HSE06 ΔSCF predicts that an O atom (bonded to 3 Al at 1.77 to 1.83 Å; 2.3 Å from the defect's centre; 4.7 Å into the amorphous Al2O3 from the interface) at an O vacancy (charge 0; 4.3 Å into the amorphous Al2O3 from the interface) in a stack of amorphous InGaZnO4 capped with amorphous Al2O3 (remark: atoms' shifts narrowly missed their lab check; one small model of the interface) has an O 1s CLS vs. mean BE inside defect-free a-Al2O3 of -1.04 eV. PBEsol ΔSCF on r2SCAN+rVV10 geometries predicts that an O atom (bonded to C, and to Ti of the surface) of intact adsorbed acetone on bare (101) surface of anatase TiO2 (coverage 0.86 per nm²) (remark: not checked against measurements) has a core-level O 1s binding-energy shift (relative to O bonded to C in gaseous acetone) of 0.38 eV. PBEsol ΔSCF on HSE06 geometries predicts that an O atom (bonded to 2 Si at 1.65 Å with an angle of 143°; 1.7 Å from the defect's centre; at the interface) at a Si dangling bond (backed by two Si and one O) (charge 0; spin moment 1 μB; 0.6 Å into the Si from the interface) in a stack of HfSiO4/Si(001) stack (remark: atoms' shifts narrowly missed their lab check; one small model of the interface; the mean of any spin-split line) has an O 1s CLS vs. mean BE inside defect-free a-HfSiO4 of -0.41 eV. RPBE ΔSCF on r2SCAN+rVV10 geometries predicts that an O atom (in C3NiO3; bonded to C) of the adsorbed product of the step Ni(CO)4 → Ni(CO)3* + CO* on clean W(110) (coverage 0.88 per nm²) (remark: not checked against measurements; the product may have lower forms; a charge-transfer final state, so the main line may lie higher) has an O 1s binding energy shift relative to O bonded to C in gas-phase Ni(CO)4 (work function of the adsorbate-free surface added) of -2.79 eV. HSE06 ΔSCF on r2SCAN geometries predicts that an O atom (neighbours Ga at 1.85 Å (which has 4 O), Zn at 1.94 Å (4 O), In at 2.24 Å (5 O); 2.51 Å from the defect) at an O vacancy with one H 2.8 Å away (charge -1; as H on metal; the missing O was bonded to 4 In; the metals nearest to the vacant site are In at 1.7 Å, In at 2.0 Å, In at 2.2 Å, In at 2.4 Å and Ga at 3.4 Å) in amorphous In-Ga-Zn oxide (In:Ga:Zn = 3:2:1) (remark: not checked against measurements; a learned potential made the glass; it may ionize in a larger cell; metals trap two of the electrons, and in HSE06 such forms are almost never as stable as charge +1; without the cell's charged background, about 0.2 eV higher per unit of positive charge) has a XPS chemical shift ΔEb of the O 1s level relative to its mean in the defect-free film of -0.51 eV. r2SCAN ΔSCF predicts that an O atom (neighbours Zn at 2.02 Å (which has 4 O), In at 2.09 Å (6 O), In at 2.21 Å (6 O), In at 2.29 Å (6 O)) in indium zinc oxide (amorphous, 5 In per 1 Zn) (defect-free, quenched sample 6) (remark: not checked against measurements; a learned potential made the glass) has a XPS chemical shift ΔEb of the O 1s level relative to its mean in the defect-free film of -0.44 eV. PBEsol ΔSCF on r2SCAN+rVV10 geometries predicts that an O atom (in CHO2; bonded to C, and to Sn of the surface; one of 2 alike) of reacted HCOOH (split into CHO2 (on Sn) and H (on O)) on clean rutile SnO2(110) (coverage 0.78 per nm²) (remark: not checked against measurements; other products may be lower) has an O 1s binding energy shift relative to O bonded to C in gas-phase HCOOH of -0.20 eV. HSE06 ΔSCF on r2SCAN geometries predicts that an O atom (neighbours Ga at 1.88 Å (which has 4 O), In at 2.05 Å (5 O), In at 2.36 Å (7 O), In at 2.44 Å (6 O); 2.31 Å from the defect) at an O vacancy (charge +2; the missing O was bonded to 3 In and 1 Ga; nearest metals In at 2.4 Å, In at 2.4 Å, In at 2.5 Å, Ga at 2.6 Å and Ga at 2.6 Å) in amorphous In-Ga-Zn oxide (In:Ga:Zn = 2:3:1) (remark: not checked against measurements; a learned potential made the glass; includes a lasting rearrangement of the glass; without the cell's charged background, about 0.2 eV higher per unit of positive charge) has a XPS chemical shift ΔEb of the O 1s level relative to its mean in the defect-free film of 0.26 eV. PBEsol ΔSCF on HSE06 geometries gives an O atom (bonded to 3 Al at 1.85 to 1.96 Å; 2.8 Å from the defect's centre; 6.0 Å into the amorphous Al2O3 from the interface) at an O vacancy (charge 0; 3.8 Å into the amorphous Al2O3 from the interface) in a stack of Al2O3 on Si(001) (remark: atoms' shifts narrowly missed their lab check; one small model of the interface; includes a wider rearrangement of the stack) an O 1s CLS vs. mean BE inside defect-free a-Al2O3 of 0.72 eV, an initial-state O 1s CLS vs. the mean line of the defect-free a-Al2O3 interior of 1.20 eV and a ΔBE(O 1s), final-state component, w.r.t. avg. BE inside defect-free a-Al2O3 of -0.48 eV. HSE06 ΔSCF on r2SCAN geometries gives a random atom in amorphous In-Ga oxide (In:Ga = 1:2) (defect-free) (remark: not checked against measurements; a learned potential made the glass) an average O 1s binding energy shift of 64 sites with respect to the O average in the defect-free film of -0.02 eV, an O 1s core-level binding energy shift relative to the O average in the defect-free film (minimum over 64 sites) of -0.89 eV, an O 1s chemical shift with respect to the average O 1s binding energy in the defect-free film, highest of 64 sites of 1.14 eV, a 1σ of the O 1s CLS (N = 64 sites) of 0.45 eV, a mean O 1s binding energy of the 12 sites bound to 3 Ga minus that of all O atoms in the defect-free film of 0.33 eV and a chemical shift of the O 1s binding energy with respect to its average in the defect-free film, averaged over the 16 O atoms bound to 2 In and 1 Ga of -0.22 eV. r2SCAN ΔSCF on HSE06+D3(BJ) geometries gives an O atom (bonded to 1 Hf at 1.78 Å; 0.0 Å from the defect's centre; 1.0 Å into the amorphous HfO2 from the interface) at an O dangling bond (backed by one Hf) (charge -1; 1.0 Å into the amorphous HfO2 from the interface) in a stack of 1L WSe2 covered by amorphous HfO2 (remark: atoms' shifts narrowly missed their lab check; one small model of the interface) an O 1s chemical shift relative to the same atom in the absence of the defect of -2.62 eV. HSE06 ΔSCF on r2SCAN geometries gives an O atom (neighbours Ga at 1.86 Å (which has 4 O), In at 2.09 Å (5 O), In at 2.12 Å (6 O)) in amorphous In-Ga oxide (In:Ga = 1:1) (defect-free, quenched sample 8) (remark: not checked against measurements; a learned potential made the glass) a XPS chemical shift ΔEb of the O 1s level relative to its mean in the defect-free film of 0.03 eV. LAK ΔSCF on r2SCAN geometries predicts that an O atom (neighbours Ga at 1.84 Å (which has 4 O), In at 2.15 Å (5 O), In at 2.16 Å (6 O); 3.11 Å from the defect) at an O vacancy with one H 2.1 Å away (charge -1; as H on metal; the missing O was bonded to 2 In and 1 Ga; the metals nearest to the vacant site are Ga at 1.5 Å, In at 1.7 Å, In at 2.3 Å, Ga at 3.8 Å and In at 3.9 Å) in a-In–Ga–Zn–O with cation ratio In:Ga:Zn = 2:1:1 (remark: not checked against measurements; a learned potential made the glass; metals trap two of the electrons, and in HSE06 such forms are almost never as stable as charge +1; without the cell's charged background, about 0.2 eV higher per unit of positive charge) has a XPS chemical shift ΔEb of the O 1s level relative to its mean in the defect-free film of -0.21 eV. r2SCAN ΔSCF on r2SCAN+rVV10 geometries gives an O atom (bonded to C and Ge) of intact adsorbed Ge(OMe)4 on clean Cu(111) (coverage 1.14 per nm²) (remark: not checked against measurements; at best metastable, as a reacted form is lower; the hole is probably overscreened in this small cell) a core-level O 1s binding-energy shift (relative to O bonded to C and Ge in gaseous Ge(OMe)4, after adding the adsorbate-free surface's work function) of -1.92 eV and a final-state (screening) part of the O 1s shift (relative to O bonded to C and Ge in gaseous Ge(OMe)4, after adding the adsorbate-free surface's work function) of -2.02 eV. LAK ΔSCF on r2SCAN geometries predicts that an O atom (neighbours Ga at 1.89 Å (which has 4 O), Ga at 1.90 Å (4 O), Ga at 2.00 Å (5 O)) in gallium zinc oxide (amorphous, 2 Ga per 1 Zn) (defect-free, quenched sample 7) (remark: not checked against measurements; a learned potential made the glass) has a XPS chemical shift ΔEb of the O 1s level relative to its mean in the defect-free film of 0.75 eV. LAK ΔSCF on r2SCAN geometries predicts that an O atom (neighbours In at 2.03 Å (which has 5 O), In at 2.06 Å (5 O), In at 2.10 Å (5 O); 2.82 Å from the defect) at an O vacancy holding one H (charge +1; as H on metal; the missing O was bonded to 3 In; nearest metals In at 2.1 Å, In at 2.3 Å, In at 2.5 Å, Zn at 3.4 Å and In at 3.5 Å) in a-In–Ga–Zn–O with cation ratio In:Ga:Zn = 5:1:6 (remark: not checked against measurements; a learned potential made the glass; without the cell's charged background, about 0.2 eV higher per unit of positive charge) has a XPS chemical shift ΔEb of the O 1s level relative to its mean in the defect-free film of -0.17 eV. r2SCAN ΔSCF gives an O atom (neighbours Ga at 1.93 Å (which has 5 O), In at 2.12 Å (6 O), In at 2.16 Å (6 O), In at 2.33 Å (5 O); 2.7 Å from the defect) at an O vacancy holding one H (charge +1; as H on metal; the missing O was bonded to 3 In and 1 Ga; nearest metals In at 2.1 Å, Ga at 2.2 Å, In at 2.2 Å, In at 2.5 Å and In at 3.4 Å) in indium gallium oxide (amorphous, 3 In per 1 Ga) (remark: not checked against measurements; a learned potential made the glass; without the cell's charged background, about 0.2 eV higher per unit of positive charge) a XPS chemical shift ΔEb of the O 1s level relative to its mean in the defect-free film of 0.26 eV. PBEsol ΔSCF on r2SCAN+rVV10 geometries gives a surface O atom (bonded to H and 2 La, and to Al of the adsorbate; donating an H bond to O; 0.2 Å above the adsorbate-free surface's top heavy atom) beside the adsorbed product of the step O-H* + AlMe2Cl → O-AlMeCl* + CH4 on La2O3(0001) (hexagonal, hydroxylated, 10.0 OH/nm²) (coverage 0.83 per nm²) (remark: its lab check passed, but had no case like this; one of several forms of this termination; the surface is metastable, as it has a lower form; the substrate's O line converged slowly; the product may have lower forms; a little less sure, as it converged slowly) an O 1s relative binding energy (substrate line set to zero) of 2.85 eV. HSE06 ΔSCF on r2SCAN+rVV10 geometries predicts that an O atom (in C2CoNO3; bonded to N; accepting an H bond from O) of the adsorbed product of the step Co(CO)3(NO) → Co(CO)2(NO)* + CO on α-cristobalite SiO2(101) slab with single (Q3) silanols at a coverage of 4.9 nm⁻² (coverage 0.61 per nm²) (remark: not checked against measurements; the product may have lower forms) has an O 1s binding energy shift relative to O bonded to N in gas-phase Co(CO)3(NO) of -1.30 eV. LAK ΔSCF on r2SCAN geometries gives the O atom (of those within 4 Å) whose 1s level changes most at an O vacancy (charge 0) in amorphous Ga-Zn oxide (Ga:Zn = 5:1) (remark: not checked against measurements; a learned potential made the glass; some sites include a lasting rearrangement of the glass) a mean O 1s binding energy of the 7 sites bound to 3 Ga minus that of all O atoms in the defect-free film of -0.23 eV and a chemical shift of the O 1s binding energy with respect to its average in the defect-free film, averaged over the 3 O atoms bound to 3 Ga and 1 Zn of -0.08 eV. HSE06 ΔSCF on r2SCAN geometries gives an O atom (neighbours Ga at 1.81 Å (which has 4 O), In at 2.10 Å (6 O), In at 2.27 Å (5 O); 3.37 Å from the defect) at an O vacancy (charge 0; the missing O was bonded to 4 In; nearest metals In at 1.8 Å, In at 1.9 Å, In at 1.9 Å, In at 3.6 Å and In at 3.7 Å) in a-In–Ga–Zn–O with cation ratio In:Ga:Zn = 5:1:3 (remark: not checked against measurements; a learned potential made the glass) a XPS chemical shift ΔEb of the O 1s level relative to its mean in the defect-free film of -0.42 eV. PBEsol ΔSCF on r2SCAN geometries gives the tungsten–zirconium complex (W_Hf–Zr_Hf) in monoclinic HfO2 (P2_1/c, #14) (charge +2, atom: O with 1 W at 1.87 Å, 1 Hf at 2.20 Å and 1 Zr at 2.28 Å, 1.9 Å from the defect) (remark: such values missed their lab check) an O 1s core-level shift relative to the same site in the perfect crystal of 1.26 eV and an O 1s core-level shift with respect to the site-averaged pristine bulk value of 1.03 eV. r2SCAN ΔSCF predicts that an O atom (neighbours Zn at 1.88 Å (which has 3 O), In at 2.18 Å (5 O), In at 2.29 Å (6 O), In at 2.36 Å (6 O); 2.85 Å from the defect) at an O vacancy (charge +2; the missing O was bonded to 2 In and 1 Zn; nearest metals In at 2.4 Å, Zn at 2.5 Å, In at 2.6 Å, In at 3.3 Å and In at 3.6 Å) in a-In–Ga–Zn–O with cation ratio In:Ga:Zn = 10:1:1 (remark: not checked against measurements; a learned potential made the glass; the structure isn't a minimum in HSE06; includes a lasting rearrangement of the glass; without the cell's charged background, about 0.2 eV higher per unit of positive charge) has a XPS chemical shift ΔEb of the O 1s level relative to its mean in the defect-free film of 0.31 eV. HSE06 ΔSCF on r2SCAN geometries gives an O atom (neighbours Ga at 1.90 Å (which has 5 O), Ga at 2.01 Å (5 O), In at 2.10 Å (6 O), In at 2.33 Å (6 O)) in indium gallium oxide (amorphous, 2 In per 1 Ga) (defect-free, quenched sample 8) (remark: not checked against measurements; a learned potential made the glass) a XPS chemical shift ΔEb of the O 1s level relative to its mean in the defect-free film of 0.40 eV. r2SCAN ΔSCF gives an O atom (bonded to 1 Ti at 1.92 Å and 2 Zr at 2.00 to 2.06 Å; 2.5 Å from the defect's centre; 1.9 Å into the orthorhombic Hf0.5Zr0.5O2 from the electrode's outer plane that the polarization points away from) at interstitial N (1.4 Å outside the electrode's outer plane that the polarization points away from) in a stack of TiN(111)/o-Hf0.5Zr0.5O2/TiN(111) capacitor with 5.6 excess O atoms/nm² (remark: atoms' shifts narrowly missed their lab check; one small model of the interface; the oxide has a head-to-head domain wall; includes a wider rearrangement of the stack; atoms move off their sites) an O 1s chemical shift relative to the same atom in the absence of the defect of -1.36 eV. LAK ΔSCF on r2SCAN geometries predicts that an O atom (bonded to 1 Al at 1.81 Å and 2 Hf at 1.96 to 2.12 Å; bonded to the added Al; 2.0 Å into the monoclinic HfO2(001) from the electrode's outer plane) at Al on Ta's site (0.3 Å outside the electrode's outer plane) in a stack of monoclinic HfO2(001) between TaN(001) electrodes (remark: atoms' shifts narrowly missed their lab check; one small model of the interface; the stack has a lower, rebuilt form; includes a wider rearrangement of the stack; the shift's zero is unsure by a few tenths of an eV) has an O 1s core-level shift relative to the mean binding energy 3 to 5.5 Å from the metal in defect-free monoclinic HfO2(001) of 0.49 eV. PBEsol ΔSCF on HSE06 geometries predicts that an O atom (bonded to 2 Si at 1.64 to 1.65 Å with an angle of 139°; 2.3 Å from the defect's centre; 2.6 Å into the amorphous SiO2 from the interface at the Ga face (0001) of GaN) at an O vacancy (charge 0; 0.7 Å into the amorphous SiO2 from the interface at the Ga face (0001) of GaN) in a stack of SiO2 on the polar faces of GaN (remark: atoms' shifts narrowly missed their lab check; one small model of the interface) has an O 1s CLS vs. mean BE inside defect-free a-SiO2 of -0.34 eV, an initial-state O 1s CLS vs. the mean line of the defect-free a-SiO2 interior of 0.21 eV and a ΔBE(O 1s), final-state component, w.r.t. avg. BE inside defect-free a-SiO2 of -0.55 eV. r2SCAN ΔSCF on r2SCAN+rVV10 geometries gives an O atom (bonded to C, and to In of the surface; accepting an H bond from O) of intact adsorbed hexafluoroacetylacetone (enol) on (111)-oriented bixbyite In2O3 with a bare surface (coverage 0.56 per nm²) (remark: not checked against measurements) a shift in O 1s binding energy from O bonded to C in gaseous Hhfac of -2.16 eV, an initial-state part of the O 1s shift (relative to O bonded to C in gaseous Hhfac) of -0.89 eV and a ΔBE_fs(O 1s) relative to O bonded to C in gas-phase Hhfac of -1.27 eV. r2SCAN ΔSCF on HSE06 geometries gives an O atom (bonded to 3 Zr at 2.00 to 2.24 Å; 3.5 Å from the defect's centre; 4.4 Å into the amorphous ZrO2 from the interface) at interstitial H (charge -1; 3.1 Å into the amorphous ZrO2 from the interface) in a stack of amorphous ZrO2 on amorphous SiO2 (remark: atoms' shifts narrowly missed their lab check; one small model of the interface) an O 1s chemical shift relative to the same atom in the absence of the defect of -0.11 eV. PBEsol ΔSCF on r2SCAN geometries predicts that substitutional lead on the magnesium site in rock-salt MgO (charge +2, atom: O with 5 Mg at 2.12 to 2.17 Å and 1 Pb at 2.14 Å, 2.1 Å from the defect) (remark: such values missed their lab check) has an O 1s binding energy shift with respect to the pristine bulk of 1.38 eV. HSE06 ΔSCF predicts that an O atom (bonded to 3 Al at 1.78 to 1.85 Å; 3.2 Å from the defect's centre; 2.7 Å into the amorphous Al2O3 from the interface at the Si face (0001) of 4H-SiC) at an O vacancy (charge +2; 2.9 Å into the amorphous Al2O3 from the interface at the Si face (0001) of 4H-SiC) in a stack of Al2O3 on (0001) 4H-SiC (remark: atoms' shifts narrowly missed their lab check; one small model of the interface; includes a wider rearrangement of the stack; atoms move off their sites) has an O 1s chemical shift relative to the same atom in the absence of the defect of 0.85 eV. PBEsol ΔSCF on HSE06 geometries predicts that an O atom (bonded to 2 Si at 1.64 to 1.65 Å with an angle of 127°; 2.8 Å from the defect's centre; 1.9 Å into the amorphous SiO2 from the interface) at a Si dangling bond (backed by three Si) with added OH (charge 0; 0.1 Å into the Si from the interface) in a stack of nitrided SiO2 on Si(001) (remark: atoms' shifts narrowly missed their lab check; one small model of the interface) has an O 1s CLS vs. mean BE inside defect-free a-SiO2 of 0.15 eV, an initial-state O 1s CLS vs. the mean line of the defect-free a-SiO2 interior of 0.50 eV and a ΔBE(O 1s), final-state component, w.r.t. avg. BE inside defect-free a-SiO2 of -0.35 eV.